Computed values

Q: What does r²SCAN+rVV10 give for a vacuum-separated HfO$_{2}$ (101) slab containing 6 cation planes and constructed from the tetragonal structure (space group P42/nmc) (indexed on a 3.6 × 3.6 × 5.2 Å cell, bare, doped with 1 La for Hf and 1 F for O per 45 Å² cell, dopants in the second cation layer) (remark: not checked against measurements; the doped film is only metastable)?
A: The solution energy (taking up hexagonal La2O3 and HF and giving off monoclinic HfO2 and H2O) is -1.188 eV per La and the ΔE$_{vac}$(doped) − ΔE$_{vac}$(undoped) with ΔE$_{vac}$ taken as dopant-side face minus far face is 0.41 eV.

Q: What does one-shot HSE06 on r²SCAN+rVV10 orbitals and geometries give for a polar o-phase (Pca21) Hf$_{0.5}$Zr$_{0.5}$O$_{2}$ (001) film with 6 layers of metal ions and vacuum on both sides (polar axis c, Hf and Zr in alternate planes, 1×2 cell, with 2 × (OH⁻ added on the positive face and H⁺ added on the negative face), doped with 2 La for Hf and 1 O vacancy per 53 Å² cell, dopants in the outermost cation layer at the polarization's positive face) (remark: not checked against measurements; includes a lasting rearrangement of the host)?
A: The solution energy E$_{sol}$ of La from hexagonal La$_{2}$O$_{3}$, with release of monoclinic HfO$_{2}$ is -0.777 eV per La.

Q: What does r²SCAN+rVV10 give for an m-ZrO$_{2}$ (-111) slab in vacuum (P21/c, 6 cation layers) (bare, doped with 2 La for Zr and 1 O vacancy per 44 Å² cell, dopants in the outermost cation layer) (remark: not checked against measurements)?
A: The solution energy E$_{sol}$ of La from hexagonal La$_{2}$O$_{3}$, with release of monoclinic ZrO$_{2}$ is -0.482 eV per La and the ΔE$_{vac}$(doped) − ΔE$_{vac}$(undoped) with ΔE$_{vac}$ taken as dopant-side face minus far face is -1.50 eV.